Computed values

r2SCAN+D3 gives MgTiO2(OH)2 (P21/c) a formation energy of -2.43 eV per atom. DFT (r2SCAN) predicts that Li5Ni3Cu12 (R3m, No. 160) has a density of 7.02 g/cm³, an energy above competing phases of 36 meV/atom, a cohesive energy of 3.39 eV/atom and a states at Fermi level of 0.39 per eV per atom. DFT (r2SCAN) gives Na3GdO3 (I4132, No. 214) a formation energy of -2.19 eV per atom. DFT (r2SCAN) gives Gd2MgGa2 (P4/mbm, No. 127) a volume of 23.9 Å³ per atom.